crystal & space group & case & method & remark & result \\
\hline
Pd$_{3}$Rh & I4/mmm, tetragonal & - & HSE06 & doubtful: it includes the strain energy of another functional's geometry & formation energy from the elements -0.02 eV atom⁻¹ \\
Ni$_{3}$Pd & C2/m, monoclinic & (010) surface, film thickness 3.9 Å & r²SCAN & - & average DOS within approximately ±0.2 eV of the Fermi level 1.107 states/eV per atom; spin polarization near the Fermi level -69.07 %; max. atomic spin moment m$_{s}$ 0.951 μB \\